Task: estimate the PBEsol on HSE06 geometries result for Ge replacing Al (GeAl) in α-Al2O3 (space group R-3c) (charge -2, spin 1/2, about C3 symmetry, nucleus: Al with 6 O at 1.84 to 2.00 Å, 4.52 Å from the atom with the most spin, mean of 3 alike) (remark: this charge is never the stable one; the isotropic part lacks core polarization).
Answer: isotropic ²⁷Al hyperfine coupling a 10.6 MHz and axial ²⁷Al hyperfine coupling b (A∥ = a + 2b) 0.64 MHz